Within DFT (r2SCAN), ScAu8Zn4 (space group I4/mmm) is found to have an imaginary part of the interband dielectric function at 0.5 eV of 108, an imaginary part of the interband dielectric function at 0.75 eV of 63, an imaginary part of the interband dielectric function at 1 eV of 47, an imaginary part of the interband dielectric function at 1.25 eV of 40, an imaginary part of the interband dielectric function at 1.5 eV of 27 and an imaginary part of the interband dielectric function at 2 eV of 15.
Within DFT (r2SCAN), monoclinic Y2IrGa2 (space group C2/m) is found to have an imaginary part of the interband dielectric function at 3 eV of 12 and an imaginary part of the interband dielectric function at 5 eV of 7.9.
monoclinic Sc2Ru4Ga3 (space group C2/m) was studied in DFT (r2SCAN), where its imaginary part of the interband dielectric function at 3 eV equals 15 and its imaginary part of the interband dielectric function at 5 eV equals 12.
Ba2Ag3In4Ga (space group P-4m2) was studied in DFT (r2SCAN), where its imaginary part of the interband dielectric function at 3 eV equals 9.3 and its imaginary part of the interband dielectric function at 5 eV equals 4.5.